Calculated properties

| Crystal | Symmetry | Method | Computed direct band gap [eV] |
|---|---|---|---|
| KZnSb | P-6m2 | HSEsol | 1.179 |